SnCl(OH) → SnCl + OH (gas phase) / PBE0-D3(BJ)//ωB97X-D3(BJ) (remark: not checked against measurements) / ΔE_diss(0 K) 3.88 eV
gas-phase dissociation ZnCpMe → ZnMe + Cp / r²SCAN-D4//ωB97X-D3(BJ) (remark: not checked against measurements) / ΔE_diss(0 K) 2.93 eV
amorphous In-Ga-Zn-O (In:Ga:Zn = 1:1:4), O atom (bonded to 1 In and 3 Zn; 2.93 Å from the defect) at an O vacancy holding one H (charge +1; as H on metal; the missing O was bonded to 4 Zn; nearest metals Zn at 2.1 Å, Zn at 2.3 Å, Zn at 2.4 Å, Zn at 2.6 Å and Zn at 3.3 Å) / HSE06 on r²SCAN geometries (remark: such values missed their lab check; a learned potential made the glass; includes a lasting rearrangement of the glass; the sign means little, as η is near 1) / ¹⁷O C_Q -1.56 MHz
a 6-atom Ti cluster on α-cristobalite SiO2(101) with 4.9 F per nm², lowest flat-lying form / r²SCAN+rVV10 (remark: may include a change of the surface itself; an atom lies within the surface; the flat form isn't level) / shortest intracluster Ti–Ti distance 2.42 angstrom / shortest bond length to surface O 2.02 angstrom / total Bader charge of the cluster 3.14 e / Hirshfeld-partitioned net spin moment on the supported cluster 5.7 Bohr magnetons / adhesion energy relative to the free cluster frozen in its supported geometry (positive = bound) 5.29 eV
Cl:Si(001)-2×1, band of the rock of GeH3 bonded to Ge (2 modes per cell) at the reacting site after the step GeH4(g) + Cl* → GeH3* + HCl(g) (at a surface Ge atom next to Si), in-plane cell area of 2.4 nm² / r²SCAN+rVV10 (remark: the product may have lower forms) / mean harmonic wavenumber weighted by IR intensity 475 cm⁻¹ / harmonic frequency with H replaced by D 345 cm⁻¹
Ge dangling bond back-bonded to three Si atoms near the SiO2/relaxed Si0.75Ge0.25(001) interface, 0.5 Å into the Si0.75Ge0.25 from interface 2, total charge +1, reaction: Ge-H + H in a bond of the channel → bare Ge + H2 / HSE06 + transition-state theory with a kT/h prefactor (remark: one path at one site in one model; the reactants have a lower arrangement; this method missed its lab check) / order of magnitude, log10(k/s⁻¹), of the forward rate with zero-point vibrational energy correction at 125 °C 2.4 / order of magnitude, log10(k/s⁻¹), of the forward rate with zero-point vibrational energy correction at 400 °C 6.9
CH2NH(a) → CHNH(a) + H(a) on the Si-terminated (10-12) face of NbSi2 / rev-vdW-DF2 (remark: not checked against measurements) / energy of reaction with all species adsorbed separately -0.07 eV
the gas-phase dissociation Si(NSi2H6)⁺ → Si + NSi2H6⁺ (rearranged) / ωB97M-V//ωB97X-D3(BJ) (remark: not checked against measurements) / energy of dissociation at 0 K 4.12 eV
bare Cu(111) slab, reaction Hf(NO3)4 → HfN4O12* (with its ring open) at a full inhibitor layer of acetylacetone (enol) (bound by Hacac → C5H7O2* + ½ H2; 2.7 per nm²), less one molecule per cell,, A = 1.48 nm² per cell / r²SCAN+rVV10 (remark: not checked against measurements) / energy of the adsorbed products relative to the separated reactants -3.59 eV
gas-phase reaction AsEt3 + NH3 → AsEt2(NH2) + C2H6 / ωB97M(2)//PBE0-D3(BJ) (remark: not checked against measurements) / ΔH_298K for the reaction -5.9 kJ mol⁻¹
glassy Ga2O3, O atom (neighbours Ga at 1.90 Å (which has 4 O), Ga at 1.91 Å (4 O), Ga at 1.96 Å (5 O); 2.48 Å from the defect) at an O vacancy (charge +2; the missing O was bonded to 3 Ga; nearest metals Ga at 2.3 Å, Ga at 2.4 Å, Ga at 2.7 Å, Ga at 3.0 Å and Ga at 3.3 Å), broadened by 1 eV, energy scale aligned to the experimental peak of ZnO / r²SCAN with half a core hole (remark: such values missed their lab check; a learned potential made the glass) / E_onset (O K-edge, σ = 0.25 Mb) 532.55 eV / centre of gravity of the oxygen K-edge X-ray absorption spectrum over 528–548 eV 539.11 eV / photon energy of the 1st of 3 absorption maxima at the oxygen K edge 533.9 eV / E_peak (O K-edge XAS, 2nd of 3 peaks) 535.4 eV / O K-edge XAS peak energy E_peak (3rd of 3) 541.2 eV
reaction Al(C2H5)2(Cp)* → Al(C2H5)2* + (Cp)* on Al/Ir-terminated IrAl(110) / r²SCAN+rVV10//rev-vdW-DF2 (remark: this method puts whole depositions too far uphill) / energy of reaction with all species adsorbed separately 0.35 eV
glassy InGaZnO4, O atom (bonded to 2 In and 1 Ga; to 2 In and 2 Ga without the defect; 3.30 Å from the defect) at an O vacancy holding two H (charge 0; as two H on metals; the missing O was bonded to 1 Ga and 3 Zn; nearest metals Zn at 1.7 Å, Zn at 1.9 Å, Zn at 2.5 Å, Ga at 3.1 Å and In at 3.4 Å) / r2SCAN meta-GGA (remark: such values missed their lab check; a learned potential made the glass) / ¹⁷O C_Q 4.48 MHz / quadrupolar asymmetry 0.75
zinc-blende GaAs (F-43m), Te on As's site, charge +1 / HSE06 hybrid DFT / d_Te–Ga (4 nearest Ga) 2.67 angstrom / k_stretch(Te–Ga) for the 4 nearest Ga atoms 4.1 eV/Å²
gas-phase reaction GaMe2(OCH2CF3) → GaMe2 + OCH2CF3 / r²SCAN-D4//PBE0-D3(BJ) (remark: not checked against measurements) / bond dissociation enthalpy, ΔH_298 398.2 kJ mol⁻¹
Cl-terminated (-111) surface of monoclinic HfO2 with 9.2 Cl atoms per nm², reaction Hf(py)* + pyridine(g) → Hf(py)2* (py = pyridine) at a top Hf atom (originally bonded to 4 O and 3 Cl), surface area of 1.31 nm² per cell / ωB97M-V//r²SCAN+rVV10 (remark: not checked against measurements; a state may be metastable; crowded by its periodic images; includes the strain of a crowded layer; may include a rearrangement of the surface) / ΔE_rxn for the ligand-uptake step -0.99 eV